| formula | case | theory | result |
|---|---|---|---|
| third transition state in the aqueous cleavage of the Si-Sb bond of Si(OH)3-SbH2 (a cluster model of antimony-doped silicon) by OH⁻ | 3 further explicit waters, etchant at 1 mol/L, associative path; at this point: H transfer | B3LYP-D4/C-PCM | length of the Si–Sb bond to the leaving group 4.197 Å; modulus of the imaginary frequency ω_i 1185 cm⁻¹ |
| third intermediate in the aqueous cleavage of the Si-Sb bond of SiF3-SbH2 (a cluster model of antimony-doped silicon) by HF2⁻ | 3 further explicit waters, etchant at 1 mol/L, associative path; at this point: with the bond broken and a new group on the center | B3LYP-D4/C-PCM | length of the Si–Sb bond to the leaving group 4.466 Å |